First-principles data

Calculations on the reaction TiCl2* → TiCl* + Cl* (further dissociation; following TiCl4 → TiCl3* + Cl* and then TiCl3* → TiCl2* + Cl*; the grafted Ti is bonded to four Ru of the surface) on uncovered Ru(0001) surface (in-plane supercell area 1.01 nm²) with r2SCAN+rVV10 yield a net charge of the reacting Ru atom from Bader analysis of the transition state of -0.33 e, a net charge of the reacting Ti atom from Bader analysis of the transition state of 1.37 e and a net charge of the reacting Cl atom from Bader analysis of the transition state of -0.56 e.